Calculated properties

Compound & Space group & System & Method & Remark & Result \\
\hline
monoclinic ZrO2 & P21/c & C on O's site next to Ti on Zr's site, charge -1, spin 1/2, on the O site with 4 Zr at a mean 2.21 Å, about C1 symmetry, nucleus: O with 3 Zr at 2.10 to 2.23 Å and 1 Ti at 2.42 Å, 2.66 Å from the atom with the most spin & r²SCAN on HSE06 geometries & this charge is never the stable one & electric quadrupole interaction constant eQV_zz/h of O-17 -1.19 MHz; site spin magnetisation (Voronoi-cell integration) 0.027 electrons \\
beta-Ga$_2$O$_3$ & No. 12 & Fe atom occupying a Ga lattice site adjacent to a Mg atom occupying a Ga lattice site, charge -1, spin 5/2, on the Ga site with 6 O at a mean 2.00 Å and the Ga site with 6 O at a mean 2.00 Å, about C1 symmetry, nucleus: O with 2 Ga at 1.84 to 1.97 Å, 1 Fe at 2.07 Å and 1 Mg at 2.14 Å, 2.07 Å from the atom with the most spin & HSE06 & the sign means little, as η is near 1 & electric quadrupole interaction constant eQV_zz/h of O-17 -3.41 MHz; EFG asymmetry parameter η 0.93 \\
C-type Y$_2$O$_3$ & - & Ge atom occupying an Y lattice site adjacent to a Ge atom occupying an Y lattice site, charge +1, spin 1/2, on the Y site with 6 O at a mean 2.28 Å and the Y site with 6 O at a mean 2.28 Å, about C1 symmetry, nucleus: O with 1 Ge at 1.85 Å and 3 Y at 2.36 to 2.47 Å, 1.85 Å from the atom with the most spin & r²SCAN on HSE06 geometries & this charge is never the stable one & electric quadrupole interaction constant eQV_zz/h of O-17 -4.87 MHz; site spin magnetisation (Voronoi-cell integration) 0.059 electrons \\
ordered Hf$_{0.5}$Zr$_{0.5}$O$_2$ & No. 7 & F atom occupying an O lattice site adjacent to a F atom occupying an O lattice site, polar orthorhombic phase, Hf and Zr in alternate (001) planes, charge -1, spin 1/2, on the O site with 1 Hf and 2 Zr at a mean 2.11 Å and the O site with 1 Hf and 2 Zr at a mean 2.11 Å, about C1 symmetry, nucleus: O with 2 Hf at 2.12 to 2.23 Å and 2 Zr at 2.12 to 2.26 Å, 3.85 Å from the atom with the most spin & r²SCAN on HSE06 geometries & this charge is never the stable one & electric quadrupole interaction constant eQV_zz/h of O-17 -1.58 MHz; site spin magnetisation (Voronoi-cell integration) 0.059 electrons \\
HfSiO4 & I41/amd & La on Hf's site next to La on Hf's site, charge -1, spin 1/2, about C2h symmetry, nucleus: O with 1 Si at 1.60 Å, 1 Hf at 2.09 Å and 1 La at 2.50 Å, 2.47 Å from the atom with the most spin, mean of 2 alike & PBEsol on HSE06 geometries & the sign means little, as η is near 1 & electric quadrupole interaction constant eQV_zz/h of O-17 2.66 MHz \\
rutile GeO2 & P42/mnm & As on Ge's site next to F on O's site, charge +1, spin 1/2, about Cs symmetry, nucleus: O with 3 Ge at 1.87 to 1.91 Å, 4.33 Å from the atom with the most spin, mean of 2 alike & r²SCAN on HSE06 geometries & this charge is never the stable one & electric quadrupole interaction constant eQV_zz/h of O-17 7.91 MHz; site spin magnetisation (Voronoi-cell integration) 0.011 electrons \\
ZnO & - & S atom occupying an O lattice site adjacent to a Zn-site vacancy, charge +1, spin 1/2, about C1 symmetry, nucleus: O with 1 S at 1.63 Å and 2 Zn at 2.09 to 2.14 Å, 1.63 Å from the atom with the most spin & r²SCAN on HSE06 geometries & - & electric quadrupole interaction constant eQV_zz/h of O-17 -10.3 MHz; site spin magnetisation (Voronoi-cell integration) 0.088 electrons \\
HfO$_2$ & No. 29 & F atom occupying an O lattice site adjacent to a N atom occupying an O lattice site, charge +1, spin 1/2, on the O site with 3 Hf at a mean 2.10 Å and the O site with 3 Hf at a mean 2.10 Å, about C1 symmetry, nucleus: O with 3 Hf at 2.03 to 2.15 Å, 2.81 Å from the atom with the most spin & r²SCAN on HSE06 geometries & the electron may be partly the host's own & electric quadrupole interaction constant eQV_zz/h of O-17 1.79 MHz; site spin magnetisation (Voronoi-cell integration) 0.024 electrons \\
tetragonal SrTiO3 & I4/mcm & Ru on Ti's site, charge +2, spin 1, about C1 symmetry, nucleus: O with 1 Ru at 1.87 Å, 1 Ti at 2.12 Å and 3 Sr at 2.71 to 2.81 Å, 1.87 Å from the atom with the most spin & PBEsol on HSE06 geometries & some of the distortion may be the host's own; the sign means little, as η is near 1 & electric quadrupole interaction constant eQV_zz/h of O-17 2.55 MHz \\
rutile TiO2 & P42/mnm & vacancy of O, charge 0, spin 1, about C1 symmetry, nucleus: O with 3 Ti at 1.88 to 1.98 Å, 8.35 Å from the atom with the most spin & DD-PBE0 on HSE06 geometries & the sign means little, as η is near 1 & electric quadrupole interaction constant eQV_zz/h of O-17 1.08 MHz \\
α-Al$_2$O$_3$ & - & C atom occupying an Al lattice site adjacent to a Zr atom occupying an Al lattice site, charge -1, spin 1/2, about C1 symmetry, nucleus: O with 1 C at 1.28 Å and 3 Al at 1.90 to 2.23 Å, 1.28 Å from the atom with the most spin & PBEsol on HSE06 geometries & this charge is never the stable one; the sign means little, as η is near 1 & electric quadrupole interaction constant eQV_zz/h of O-17 -3.77 MHz \\
ZrSiO$_4$ & No. 141 & Al atom occupying a Si lattice site adjacent to an O-site vacancy, charge +2, spin 1/2, about C1 symmetry, nucleus: O with 1 Si at 1.62 Å and 2 Zr at 2.14 to 2.28 Å, 2.61 Å from the atom with the most spin & r²SCAN on HSE06 geometries & - & electric quadrupole interaction constant eQV_zz/h of O-17 2.47 MHz; site spin magnetisation (Voronoi-cell integration) 0.036 electrons \\
alpha-quartz SiO$_2$ & No. 154 & Ge atom occupying a Si lattice site adjacent to a S atom occupying an O lattice site, charge -1, spin 1/2, about C1 symmetry, nucleus: O with 1 Si at 1.58 Å and 1 Ge at 1.82 Å, 1.82 Å from the atom with the most spin & r²SCAN on HSE06 geometries & a lower, rearranged state exists & electric quadrupole interaction constant eQV_zz/h of O-17 -5.69 MHz; site spin magnetisation (Voronoi-cell integration) 0.014 electrons \\
MgO & - & F atom occupying an O lattice site adjacent to a Ti atom occupying a Mg lattice site, charge +1, spin 1, about C4v symmetry, nucleus: O with 6 Mg at 2.09 to 2.11 Å, 4.69 Å from the atom with the most spin, mean of 4 alike & r²SCAN on HSE06 geometries & - & electric quadrupole interaction constant eQV_zz/h of O-17 0.11 MHz; site spin magnetisation (Voronoi-cell integration) 0.001 electrons \\
A-La$_2$O$_3$ & - & Zr atom occupying a La lattice site adjacent to an O-site vacancy, charge -2, spin 3/2, on the O site with 4 La at a mean 2.39 Å, about C3v symmetry, nucleus: O with 5 La at 2.44 to 2.80 Å, 5.24 Å from the atom with the most spin, mean of 3 alike & r²SCAN on HSE06 geometries & - & electric quadrupole interaction constant eQV_zz/h of O-17 0.74 MHz; site spin magnetisation (Voronoi-cell integration) -0.005 electrons \\
InGaZnO$_4$ & No. 10 & oxygen divacancy, Ga and Zn ordered in rows, charge +1, spin 1/2, on the O site with 3 In and 1 Zn at a mean 2.12 Å and the O site with 3 In and 1 Zn at a mean 2.12 Å, about C2h symmetry, nucleus: O with 1 Zn at 1.98 Å and 3 In at 2.15 to 2.17 Å, 3.91 Å from the atom with the most spin, mean of 4 alike & HSE06 & this charge is never the stable one; the sign means little, as η is near 1 & electric quadrupole interaction constant eQV_zz/h of O-17 1.06 MHz; EFG asymmetry parameter η 0.98 \\
sinoite (Si$_2$N$_2$O) & - & B atom occupying a Si lattice site adjacent to a F atom occupying an O lattice site, charge -1, spin 1/2, about C1 symmetry, nucleus: O with 2 Si at 1.61 to 1.63 Å, 4.08 Å from the atom with the most spin & r²SCAN on HSE06 geometries & this charge is never the stable one & electric quadrupole interaction constant eQV_zz/h of O-17 -5.10 MHz; site spin magnetisation (Voronoi-cell integration) 0.006 electrons \\
bixbyite In$_2$O$_3$ & - & Mo atom occupying an In lattice site, charge +1, spin 1, on the In site with 6 O at a mean 2.19 Å, about C2 symmetry, nucleus: O with 1 Mo at 2.01 Å and 3 In at 2.24 to 2.30 Å, 2.01 Å from the atom with the most spin, mean of 2 alike & DD-PBE0 on HSE06 geometries & the sign means little, as η is near 1 & electric quadrupole interaction constant eQV_zz/h of O-17 2.76 MHz \\